MS-B86bl gives Cs2Y2CaMgSe6 [No. 38] (remark: doubtful: it includes the strain energy of another functional's geometry) a formation energy of -1.7 eV per atom.

LDA predicts that Ta3ZrVN5 [No. 156] (remark: doubtful: it includes the strain energy of another functional's geometry) has a formation energy of -1.8 eV per atom.